First-principles data

Calculations on a 2D slab of Nb₃Cl₈ (with the lattice vectors of Nb₃Br₈) with LDA (remark: doubtful: the average over energy may be far from the value at the Fermi level itself, and can even change the other way) yield a N(E) within ~0.2 eV of EF of 0.462 states/eV per atom.
With optB88-vdW, we obtain for Ti₄NbN₅ (C2/m, monoclinic) ((100) in-plane biaxial strain of +2.25%) a N(E) within ~0.2 eV of EF of 0.461 states/eV per atom.